First-principles data

Within HSE03, the neutral point defect Vac_Se in a sheet of ordered SnS1.5Se0.5 (36-site supercell) is found to have an E_vac − E_CBM of 5.0 eV.
An isolated sheet of ZnBi2Se4 was studied in HSE06, where its E_vac − E_CBM equals 4.4 eV.
The (110) facet of ordered PbTe0.5S0.5 [P4/mmm, no. 123] (film 12.6 angstroms in thickness) was studied in r²SCAN, where its E_vac − E_CBM equals 3.8 eV.
The (100) surface of In2BAs3 [Imm2] (3.9 Å film) was studied in RPBE, where its E_vac − E_CBM equals 3.6 eV.
The (10-10) surface of LuF3 [P-3m1] (16.5 Å film) was studied in PBE+D3(BJ), where its E_vac − E_CBM equals 2.1 eV.
Within PBEsol, the (110) facet of ZrSSe [Imma, no. 74] (film 10.7 angstroms in thickness) is found to have an E_vac − E_CBM of 5.2 eV.
The (11-20) facet of ordered KCl0.5Br0.5 [R-3m, no. 166] (film 9.0 angstroms in thickness) was studied in PBE+D3(BJ), where its E_vac − E_CBM equals 1.6 eV.
Within PBEsol, the (11-20) facet of ordered Ga0.6Al0.4P [R3m, no. 160] (film 7.7 angstroms in thickness) is found to have an E_vac − E_CBM of 4.4 eV.
An isolated sheet of CdBr2 was studied in vdW-DF-cx, where its E_vac − E_CBM equals 3.4 eV.
The (100) facet of ordered Si0.5Ge0.5O2 [P2_1, no. 4] (film 4.3 angstroms in thickness) was studied in PBE, where its E_vac − E_CBM equals 3.4 eV.
Within PBEsol, the (001) surface of BaAg2SnSe4 [I222] (8.6 Å film) is found to have an E_vac − E_CBM of 4.3 eV.
Within PW91, the (010) facet of ordered Sn0.5Ge0.5Te [Cm, no. 8] (film 8.5 angstroms in thickness) is found to have an E_vac − E_CBM of 4.0 eV.
An isolated sheet of ordered Sn1.5Ge0.5NBr was studied in HSEsol (remark: doubtful), where its E_vac − E_CBM equals 4.6 eV.
Within PBE, the (110) facet of cubic InN (film 7.0 angstroms in thickness) is found to have an E_vac − E_CBM of 4.4 eV. As measured, InN (P63mc) has an electron affinity of 5.8 eV (approximate).
The (010) facet of CdSb [Pbca, no. 61] (film 12.4 angstroms in thickness) was studied in LAK, where its E_vac − E_CBM equals 3.8 eV.
The (11-20) facet of CuFeOSe [P3m1, no. 156] (film 5.2 angstroms in thickness) was studied in PBE (remark: not the ground state), where its E_vac − E_CBM equals 5.1 eV.
The (010) facet of Y2Sc3N5 [Immm, no. 71] (film 9.3 angstroms in thickness) was studied in r²SCAN, where its E_vac − E_CBM equals 2.9 eV.
The (11-20) facet of LuCuS2 [P3m1, no. 156] (film 7.6 angstroms in thickness) was studied in PBE+D3(BJ), where its E_vac − E_CBM equals 2.9 eV.
Within PBEsol, the (010) facet of ordered In0.75Al0.25P0.5As0.5 [Cm, no. 8] (film 10.4 angstroms in thickness) is found to have an E_vac − E_CBM of 4.3 eV.
Within HSE06@PBE, the (11-20) facet of InGaAlN3 [P3m1, no. 156] (film 6.6 angstroms in thickness) is found to have an E_vac − E_CBM of 4.2 eV.
Within r²SCAN, the (010) facet of Sn2SiGe3 [Cm, no. 8] (8.5 Å layer with hydrogen surface passivation) is found to have an E_vac − E_CBM of 3.5 eV.
The (100) facet of ordered In0.5Ga0.5S [Pmn2_1, no. 31] (film 3.8 angstroms in thickness) was studied in PBEsol, where its E_vac − E_CBM equals 4.6 eV.
Within LAK, the (001) facet of monoclinic NiWO4 (film 7.4 angstroms in thickness) is found to have an E_vac − E_CBM of 6.1 eV.
The (11-20) facet of ordered InP0.5Sb0.5 [P3m1, no. 156] (film 4.4 angstroms in thickness) was studied in r²SCAN+rVV10, where its E_vac − E_CBM equals 3.6 eV.